With DFT (r2SCAN), we obtain for protactinium(IV) fluoride (PaF₄) (space group P-42₁c) a volume of 13.8 Å3/atom.